First-principles data

NaAuF6 (R-3m), at 1.5 GPa
functional: HSE06+BSE
ground-state direct-exciton binding energy: 4.002 eV
first bright exciton energy E_X: 3.570 eV

Cl3F (#36), under 2 GPa pressure
functional: HSE06+BSE
ground-state direct-exciton binding energy: 2.620 eV
first bright exciton energy E_X: 3.323 eV

HfZrO4 (HZO) (#119), +0.75% (001) biaxial strain
functional: HSE06+BSE
ground-state direct-exciton binding energy: 0.579 eV
first bright exciton energy E_X: 5.280 eV
RI at 589 nm (incl. excitons): 2.116

MgNiO2 (#47), uniaxial [001] strain of -4.5%, laterally clamped
functional: HSE06+BSE
ground-state direct-exciton binding energy: 3.423 eV

Sc2Te2O6ClF (#6)
functional: HSE06+BSE
ground-state direct-exciton binding energy: 0.973 eV
first bright exciton energy E_X: 3.759 eV
RI at 589 nm (incl. excitons): 2.085

rhombohedral perovskite potassium niobate, uniaxial [1-100] strain of +1.5%, laterally clamped
functional: HSE06+BSE
ground-state direct-exciton binding energy: 0.717 eV
first bright exciton energy E_X: 3.978 eV
RI at 589 nm (incl. excitons): 2.337
experiment: unstrained KNbO3 (Amm2): refractive index = 2.3

scheelite-type zirconium silicate, under 5 GPa pressure
functional: HSE06+BSE
ground-state direct-exciton binding energy: 0.782 eV
first bright exciton energy E_X: 5.328 eV
RI at 589 nm (incl. excitons): 2.115
experiment: ZrSiO4 (zircon, I41/amd) at ambient pressure: refractive index = 1.925 (at 589 nm)

GaTaO4 (gallium tantalate) (#65)
functional: HSE06+BSE
ground-state direct-exciton binding energy: 0.470 eV
RI at 589 nm (incl. excitons): 2.240